DFT results

Formula & Symmetry & Theory & Density [g/cm³] & Energy above competing phases [meV/atom] & Cohesive energy [eV/atom] \\
\hline
Cs4Ge3Si & P-43n & DFT (r2SCAN) & 3.99 & 0 & 2.66 \\